| Compound | Space group | Theory | Result |
|---|---|---|---|
| monoclinic MgScHf3TiTa2N10 | Cm | DFT (r2SCAN) | formation energy from the elements -1.65 eV per atom |
| orthorhombic gallium hafnium tantalum oxide (GaHf2TaO8) | Imm2 | DFT (r2SCAN) | net spin moment 0.00 μ_B/atom |